At the r2SCAN+rVV10 level, rutile-phase TiO2 containing 2 Al in place of Ti and 1 vacant O site per 8 formula units (lowest arrangement found, (001) film at +2% biaxial strain, space group Cm) (remark: not checked against measurements) shows an avg. bond distance for Al of 1.884 Å, a minimum bond length around Al of 1.779 Å, an Al effective coordination number of 5.4, a maximum displacement of aluminum atoms from their ideal sites of 0.29 Å, an avg. bond distance for Ti of 1.931 Å and a minimum bond length around Ti of 1.740 Å.
According to r2SCAN+rVV10, the 180° domain boundary on (11-20) in wurtzite AlN (the armchair inversion boundary, at +2% biaxial strain across the polar axis) has a mean bond length dav of Al away from the domain wall of 1.908 Å, a mean bond length of Al at the wall of 1.904 Å and a mean Al bond length at the transition state for domain-wall motion of 1.914 Å.
At the r2SCAN+rVV10 level, the 180° domain wall on (10-10) in wurtzite Al0.833Gd0.167N (the zigzag inversion boundary IDB*, one random arrangement of 216 sites) shows a mean bond length dav of Al away from the domain wall of 1.914 Å, a mean bond length dav of Gd away from the domain wall of 2.273 Å, a mean bond length of Al at the wall of 1.907 Å and a mean bond length of Gd at the wall of 2.282 Å.
At the r2SCAN+rVV10 level, SrTiO3 (perovskite, 8 f.u. cell, 4 La in place of Sr, 4 Al in place of Ti) (one quasi-random cell, stress-free, space group Cc) (remark: not checked against measurements) shows an avg. bond distance for Al of 1.918 Å, a minimum bond length around Al of 1.901 Å, an Al effective coordination number of 6, a maximum displacement of aluminum atoms from their ideal sites of 0.01 Å and a maximum displacement of oxygen atoms from their ideal sites of 0.33 Å.